First-principles data

| Formula | Case | Method | Remark | Segregation energy from a substitutional site in bulk Cu (negative if bound) (most stable site) [eV] |
|---|---|---|---|---|
| Ni impurity in the Σ17 (410)/[001] symmetrical tilt grain boundary of fcc Cu | Γ = 1/0.79 atoms/nm² | DFT-PBEsol | the same calculation in r2SCAN missed its lab check | 0.01 |
| Zn at the coincidence interface of Cu(111) with N-terminated wurtzite AlN(000-1) | one solute atom per 0.72 nm², matched at 13:9 surface cells, rotated by 13.9°, AlN strained by -2.2% and -2.2% | RPBE | not checked against measurements; an idealized interface, with no sites tried inside the AlN; the cell's two interfaces act on each other across the thin layer | -0.51 |
| Re at the metal/ceramic-type coincidence boundary joining Cu(111) to the Si-terminated (111) face of 3C-SiC | one impurity atom per 0.72 nm², near-coincidence match of 13:9 surface cells, in-plane rotation 13.9°, misfit accommodated by straining SiC -1.4% and -1.4% | DFT-r2SCAN | not checked against measurements; an idealized interface, with no sites tried inside the SiC | -1.15 |